First-principles data

When a neutral O monovacancy (V_O) in InPtBa2O6 (space group No. 225) (30-atom cell) is calculated with r2SCAN meta-GGA, the mean outward shift of the defect site's first shell of neighbours is 0.060 Å and the largest shift of a host atom is 0.244 Å.
We ran DFT (PBEsol) on a (010)-oriented surface of Co2La3Ge4 (space group No. 12) (8.3 Å film) and found that its theoretical band gap is 0.00 eV.
When a (100)-cut slab of NiPt2W (about 10 Å thick ({110} on the underlying tetragonal axes), with Pd for the outermost Ni) is calculated with DFT (PBEsol), the theoretical band gap is 0.00 eV.
When Zn2Al3GaSe8 (space group R-3m) is calculated with MACE-MPA-0+D3(BJ) (machine-learned potential), the shear modulus (Hill average) is 32.23 GPa, the Young's modulus (Hill average) is 85.18 GPa, the highest zone-centre vibration of the computed cell is 364.5 cm⁻¹, the energy of mixing from ZnGa2Se4 and ZnAl2Se4 in the Fd-3m structure is -1.277 meV/atom, the Poisson's ratio (Hill average) is 0.321 and the longitudinal speed of sound in a polycrystal is 4.876 km/s.
We ran SOGGA11 on MgSr2BaSi2O8 (space group No. 164) and found that its theoretical widest gap near the Fermi level is 5.560 eV and its theoretical gap between filled and empty levels is 5.560 eV.
We ran HSE06 hybrid DFT on a (11-20)-oriented surface of In4CdP4Se (space group No. 160) (6.3 Å film) and found that its electron affinity is 4.29 eV.
We ran HSE12s on a (101)-oriented surface of In4Pd5Zr (space group No. 123) (13.0 Å film) and found that its density of states within about 0.2 eV of the Fermi level is 0.373 states/eV per atom.
When the (11-20) surface of BaAuO2 (space group R-3m) (10.4 Å film) is calculated with SG4 (remark: doubtful: it includes the strain energy of another functional's geometry), the surface energy is 0.34 J/m2.
We ran r2SCAN meta-GGA on the (110) surface of B2 ScZn (space group Pm-3m) (7.0 Å film) and found that its work function is 4.01 eV.
We ran SevenNet-0 (machine-learned potential) on a (001)-oriented surface of PdIrHf2 (space group No. 12) (6.6 Å film) and found that its surface energy is 1.45 J/m2.
When AlZn2AgS4 (space group No. 121) is calculated with DFT (PBEsol), the hole mass (harmonic mean over directions) is 0.529 m_e, the shear modulus (Hill average) is 27.88 GPa, the Young's modulus (Hill average) is 74.65 GPa, the elastic constant C11 is 100.3 GPa, the elastic constant C12 is 65.13 GPa and the elastic constant C13 is 66.05 GPa.
When a neutral Ti vacancy (site 1 of 3) in Ti3Ta2NbRu6 (space group P4mm) (24-atom cell, from the pure elements) is calculated with r2SCAN meta-GGA, the formation energy is 2.18 eV.